Within r2SCAN+SOC, CoTaGe (space group P4/nmm, #129) (-0.75% uniaxial strain parallel to [001]) is found to have a calculated energy band gap of 0.00 eV.
Within CAM-B3LYP, InAl3AsSb3 (space group Amm2) is found to have a calculated energy band gap of 3.39 eV.
Ga4NAs2Sb (space group I-42m) (at 0.5 GPa) was studied in HSE06, where its calculated energy band gap equals 1.03 eV.
Within HSE12, Al₃InBSb₅ (space group R3m, #160) is found to have a calculated energy band gap of 0.00 eV.
NiCoV₁₀ (space group C2/m, #12) was studied in r2SCAN+rVV10, where its calculated energy band gap equals 0.00 eV.
Within HSE06, IrNb₅ (space group P2/m, #10) is found to have a calculated energy band gap of 0.00 eV.
Within HSE06, ZnMg₄S₃Se₂ (space group R3m, #160) (under biaxial strain of -1% in the (0001) plane) is found to have a calculated energy band gap of 3.27 eV.
double perovskite InBa₂SbO₆ was studied in LDA, where its calculated energy band gap equals 1.11 eV.